P-62m Yb3Si5(10-10) on P-3m1 Ge2As2Te5(0001) by r2SCAN+rVV10 (remark: this method failed a lab check: work of separation) -> work of separation W_sep 0.898 J m⁻²
TiAlN2(001) [rock salt (100)] contact to ScAuSn(100) by r2SCAN+rVV10 with HSE06 band edges (remark: this method failed a lab check: a barrier's change between two metals on one substrate) -> Schottky barrier height for electrons 0.282 eV, Schottky barrier height for holes -0.126 eV